DFT results

film of SiO2 on (001) Si0.5Ge0.5 fully strained to Si, Si atom (bonded to 1 H at 1.48 Å, 2 O at 1.64 to 1.65 Å and 1 Si at 2.31 Å; bonded to the added H; 0.2 Å into the Si0.5Ge0.5 from the interface) at interstitial H (charge 0; spin moment 1 μB; 0.6 Å into the amorphous SiO2 from the interface) in a stack by DFT-HSE06 (remark: one small model of the interface; the alloy is an ordered stand-in; includes a wider rearrangement of the stack) -> IAO atomic charge of silicon in the electronic ground state 1.13 e
Ti substituting for Si at the Σ5 (310)[001] symmetric tilt grain boundary in fluorite NiSi2, one solute atom per 0.92 nm² by RPBE (remark: not checked against measurements; the solute relaxes over 1 Å off that site) -> segregation energy at the most stable site, relative to a substitutional site in bulk NiSi2 (negative = favorable segregation) -0.74 eV
α-quartz SiO2 (P3221), Al on Si's site next to Sn on Si's site, net spin 0 μB at charge -1 and 1 μB at charge -2 by DFT-r2SCAN (remark: the same atoms are lower as another defect; the pair isn't bound at some charges; from an extrapolated curve; such values missed their lab check) -> Franck–Condon energy EFC in final charge state -2, from the ground-state geometry of initial charge state -1 1.93 eV, Huang–Rhys factor in charge state -2, starting from the geometry of charge state -1 65
NF3 adsorbed on aminated monoclinic HfO2(001), with 3.8 bridging NH2 and 3.8 bridging OH per nm², coverage 0.95 per nm², intact by ωB97M-V//r²SCAN+rVV10 (remark: not checked against measurements; the surface is metastable, as it has a lower form; at best metastable, as a reacted form is lower in r2SCAN+rVV10) -> ΔE_ads (negative means binding) -0.37 eV